DFT results

DFT-HSE06 gives Te in place of Si at the interface of PtSi(110) on Si(111) (1.3×10¹⁴ per cm²) (remark: an idealized interface; the same calculation in r2SCAN failed its lab check) an energy with respect to the main interfacial site when replacing Si in the silicon interior of 2.18 eV, an E_rel (substitutional, Si atomic layer 3, main interface site = 0) of 1.76 eV, a site energy w.r.t. the main interface site (substituting for Si, 1st PtSi atomic layer) of 0.00 eV and a dopant energy on the Si sublattice deep inside PtSi, relative to the primary interface site of 2.40 eV.
DFT-HSE06 predicts that Al_Si substitutional impurity at the TiSi(101)∥Si(001) interface (1.69×10¹⁴ atoms/cm²) (remark: an idealized interface; the same calculation in r2SCAN failed its lab check) has an energy with respect to the main interfacial site when replacing Si in the silicon interior of 1.43 eV, an E_rel (substitutional, Si atomic layer 3, main interface site = 0) of 0.90 eV, a ΔE vs. main interface site (Si site, atomic layer 1 of Si) of 0.00 eV and a dopant energy on the Si sublattice deep inside TiSi, relative to the primary interface site of 1.01 eV.
DFT-r2SCAN predicts that interfacial Na_i in GaP/Si(001) (1.69×10¹⁴ atoms/cm²) has an energy of an interstitial in Si away from the interface, relative to the main interface site of -0.02 eV, an energy of an interstitial at the interface relative to the main interface site of 0.00 eV and an energy change on moving from the main interface site to an interstitial site in the interior of GaP of 0.19 eV.
DFT-r2SCAN gives H as an interstitial at the interface of NiSi(001) on Si(001) (1.12×10¹⁴ per cm²) (remark: the contact is strongly strained; an idealized interface; this method failed its lab check) an energy of an interstitial in Si away from the interface, relative to the main interface site of 1.71 eV, an energy of an interstitial at the interface relative to the main interface site of 0.00 eV and an energy change on moving from the main interface site to an interstitial site in the interior of NiSi of 1.03 eV.
DFT-r2SCAN gives S in place of Si at the interface of NiSi(001) on Si(001) (1.12×10¹⁴ per cm²) (remark: a nearly equal site gives another shift; the contact is strongly strained; an idealized interface; this method failed its lab check) an energy with respect to the main interfacial site when replacing Si in the silicon interior of 2.12 eV, a substitutional impurity energy in the seventh atomic plane of silicon, referenced to the principal interface site of 1.95 eV, an E_rel (substitutional, Si atomic layer 3, main interface site = 0) of 0.37 eV, a ΔE (substituting for Si in Si atomic layer 2, relative to the main interface site) of 0.00 eV, a ΔE vs. main interface site (Si site, atomic layer 1 of Si) of 0.01 eV and a dopant energy on the Si sublattice deep inside NiSi, relative to the primary interface site of 1.69 eV.
DFT-HSE06 predicts that Cu as an interstitial at the interface of GaAs on Ge(001) (1.55×10¹⁴ per cm²) (remark: another sort of site lies lower) has an energy of an interstitial in Ge away from the interface, relative to the main interface site of 0.09 eV, an energy of an interstitial at the interface relative to the main interface site of 0.00 eV, a ΔE vs. main interface site (Ge site, atomic layer 1 of Ge) of -0.31 eV and an energy change on moving from the main interface site to an interstitial site in the interior of GaAs of 0.33 eV.
DFT-HSE06 predicts that Sc in place of Ti at the interface of TiSi(101) on Si(001) (1.69×10¹⁴ per cm²) (remark: an idealized interface; the same calculation in r2SCAN failed its lab check) has a site energy w.r.t. the main interface site (substituting for Ti, 1st TiSi atomic layer) of 0.00 eV, a relative energy (substituting for Ti in atomic layer 3 of TiSi, vs. main interface site) of 0.09 eV and a dopant energy on the Ti sublattice deep inside TiSi, relative to the primary interface site of 0.15 eV.
DFT-r2SCAN predicts that Te_Si substitutional impurity at the TiSi(111)∥Si(001) interface (1.12×10¹⁴ atoms/cm²) (remark: a lone dopant may differ; an idealized interface; this method failed its lab check) has an energy with respect to the main interfacial site when replacing Si in the silicon interior of 1.86 eV, a substitutional impurity energy in the seventh atomic plane of silicon, referenced to the principal interface site of 1.85 eV, an E_rel (substitutional, Si atomic layer 3, main interface site = 0) of 0.66 eV, a ΔE (substituting for Si in Si atomic layer 2, relative to the main interface site) of 0.34 eV, a ΔE vs. main interface site (Si site, atomic layer 1 of Si) of 0.00 eV and a dopant energy on the Si sublattice deep inside TiSi, relative to the primary interface site of 2.23 eV.
DFT-HSE06 predicts that C54-TiSi₂(311)/Si(111) interface with N substituted for Si (1.3×10¹⁴ atoms/cm²) (remark: another sort of site lies lower; the contact is strongly strained; an idealized interface; the same calculation in r2SCAN failed its lab check) has an energy of an interstitial at the interface relative to the main interface site of -0.45 eV, a substitutional site energy on the Si site in the first atomic layer of C54-TiSi₂, relative to the main interface site of 0.00 eV and a ΔE(X_Si, bulk C54-TiSi₂), referenced to the main interface site of 2.27 eV.
DFT-HSE06 predicts that Si_Ge substitutional impurity at the NiGe(101)∥Ge(111) interface (1.79×10¹⁴ atoms/cm²) (remark: an idealized interface; the same calculation in r2SCAN failed its lab check) has an energy with respect to the main interfacial site when replacing Ge in the germanium interior of 0.25 eV, an E_rel (substitutional, Ge atomic layer 3, main interface site = 0) of 0.22 eV, a dopant energy on the Ge lattice site in the second NiGe atomic layer from the interface, relative to the primary interface site of 0.00 eV, a relative energy (substituting for Ge in atomic layer 3 of NiGe, vs. main interface site) of 0.01 eV and a dopant energy on the Ge sublattice deep inside NiGe, relative to the primary interface site of -0.07 eV.
DFT-r2SCAN predicts that Sb substituting for Ge or Si at the interface of Ge grown on Si₀.₂₅Ge₀.₇₅(001) (1.59×10¹⁴ atoms/cm²) (remark: the alloy is an ordered stand-in) has a dopant energy on the Ge sublattice deep inside Si₀.₂₅Ge₀.₇₅, relative to the primary interface site of -0.01 eV, a dopant energy on the Si sublattice deep inside Si₀.₂₅Ge₀.₇₅, relative to the primary interface site of 0.02 eV, an energy change on moving the dopant from the main interface site to the Si site in the sixth atomic layer on the Si₀.₂₅Ge₀.₇₅ side of 0.02 eV, a relative energy (substituting for Ge in atomic layer 3 of Si₀.₂₅Ge₀.₇₅, vs. main interface site) of 0.00 eV, a dopant energy on the Ge lattice site in the second Si₀.₂₅Ge₀.₇₅ atomic layer from the interface, relative to the primary interface site of 0.01 eV and a site energy w.r.t. the main interface site (substituting for Ge, 1st Si₀.₂₅Ge₀.₇₅ atomic layer) of 0.03 eV.
DFT-r2SCAN gives substitutional P on the Si site at the C49-TiSi₂(010)/Si(001) interface (1.69×10¹⁴ atoms/cm²) (remark: the contact is strongly strained; an idealized interface; this method failed its lab check) an energy with respect to the main interfacial site when replacing Si in the silicon interior of 1.68 eV, an energy at the substitutional site in the sixth Si atomic layer relative to the main interface site of 1.53 eV, an E_rel (substitutional, Si atomic layer 3, main interface site = 0) of 1.19 eV, a ΔE vs. main interface site (Si site, atomic layer 1 of Si) of 0.79 eV, a relative energy of the impurity substituting for Si in the first C49-TiSi₂ atomic layer, referenced to the main interface site of 0.00 eV and an energy cost of moving the impurity from the main interface site to a substitutional Si site in the bulk of C49-TiSi₂ of 1.05 eV.